First-principles data

formula; symmetry; system; theory; remark; result; expt.
γ′-Ni₄N (1 1 1) surface; -; -; RPBE; -; work function 5.26 eV; -
Bi3 S6 Sb1; Pmc2₁; -; r²SCAN+rVV10; -; "shear modulus 16 GPa; Young's modulus 43 GPa"; -
Mg11 O14 Ti3; R3; -; DFT (r2SCAN); -; "largest atomic moment 0.40 μB; magnetisation 0.00 T; lead of parallel spins over the best other order -11 meV per magnetic atom"; -
Mo1 N7 Ta6 (112̄0) surface; P6̄2m; -; DFT (r2SCAN); -; surface energy 2.56 J/m²; -
Ge7 S8 Tl2; P2₁/c; -; hybrid DFT (HSE06); -; calculated least direct gap 1.55 eV; -
C2 Nd16 O23; P1; -; hybrid DFT (HSE06); 4f levels left out; calculated band gap 4.43 eV; -
orthorhombic Y₂W₃O₁₂; Pbcn; -; r²SCAN+U; -; net magnetic moment 0.00 μB per atom; -
Heusler Pd2MnSb; Fm-3m; (211) surface; DFT (r2SCAN); -; surface energy 1.02 J/m²; -
Co21Cu6Al25Ge2; R-3m; -; DFT (r2SCAN); the magnetic order is undecided; "largest atomic moment 0.96 μB; magnetisation 0.24 T; size of the spin polarisation at Fermi level 9 %"; -
Ce1 La1 O2; P6̄m2; -; DFT (r2SCAN); -; "mean surface energy of the equilibrium shape 0.73 J/m²; share of the equilibrium shape on its main form of face 35 %; flatness of the equilibrium shape 1.13; elongation of the equilibrium shape 1; sphericity of the equilibrium shape 0.97; formation energy of a 5 nm particle -2.858 eV per atom"; -
Al1 La1 Li2 O4; I4̄2m; -; hybrid DFT (HSE06); -; "calculated least direct gap 6.75 eV; density 4.53 g/cm³; energy above competing phases 27 meV/atom"; -
w-BN (101̄0) surface; P6₃mc; -; r²SCAN+rVV10; -; ionization potential 6.67 eV; -
Co2 O7 Y2; Fd3̄m; -; DFT (r2SCAN); -; volume 10.7 Å³ per atom; -
Co8 Ni1 (3 0 1) surface; I4/mmm; -; DFT (r2SCAN); -; work function 5.02 eV; -
CuB2C8N8; C2/m; -; r²SCAN+rVV10; the magnetic order is undecided; net magnetic moment 0.05 μB per atom; -
In3 Sn2 Te6; R3̄m; -; r²SCAN+rVV10; -; formation energy -0.35 eV per atom; -
Ga1 In1 Na2 Se4; P2/m; elements: metals; hybrid DFT (HSE06); -; energy of the cheapest swap of two unlike atoms 0.68 eV; -
Hf1 Ho2 Os2 Re6 Sc1; P3m1; -; DFT (r2SCAN); -; "shear modulus 67 GPa; Young's modulus 185 GPa"; -
Mn4Fe4Si7; I4/mmm; -; DFT (r2SCAN); -; "largest atomic moment 3.30 μB; magnetisation 1.09 T; size of the spin polarisation at Fermi level 26 %; lead of parallel spins over the best other order 9 meV per magnetic atom"; -
Ge2 Rh3 (101̄1) surface; P3̄m1; -; DFT (r2SCAN); -; surface energy 1.63 J/m²; -
Bi4 H1 Pb8 Te16 Tl4; I4mm; spin polarisation off; DFT (r2SCAN); -; volume 33.7 Å³ per atom; -
Mg6ScHf5N12; P2/m; slab: large; DFT (r2SCAN); -; adsorption energy of F by r2SCAN -0.30 eV; -
Bi2HgO2S2; P-4m2; neutral Bi vacancy; DFT (r2SCAN); -; change of the net moment by a vacancy 0.00 μB; -
Al4GeP3; P-4m2; -; DFT-PBEsol; -; net magnetic moment 0.00 μB per atom; -
Nb3 O9 Rb1; C2/m; -; hybrid DFT (HSE06); -; calculated band gap 3.62 eV; -
Na1 Nb1 O3; P2₁2₁2₁; Na vacancy; the study of a defect (r²SCAN, against HSE06's band edges); -; defect's formation energy in mid-gap, under the growth that favours it 1.00 eV; -
Hf2 In1 S6 Zr1 (112̄0) surface; P3̄1m; -; DFT (r2SCAN); -; adsorption energy of whole H2 in r2SCAN -0.13 eV; -
Al1 B16 V15; Pmm2; -; DFT (r2SCAN); -; "density 5.56 g/cm³; energy above competing phases 31 meV/atom; cohesive energy 6.25 eV/atom; states at Fermi level 0.24 per eV per atom"; -
KSi2; P-3m1; -; DFT (r2SCAN); -; volume 25.4 Å³ per atom; -
Rh2O3; Ia-3; -; hybrid DFT (HSE06); -; calculated band gap 1.91 eV; Rh2O3 (I, R-3c): band gap = 1.4 eV
stannite Ag₂ZnSnS₄ (0 0 1) surface; -; -; DFT (r2SCAN); may be polar; surface energy 1.14 J/m²; -
Al11 Cu10 F1 O23 Si1; Pm; -; r²SCAN+U+rVV10; -; formation energy -2.46 eV per atom; -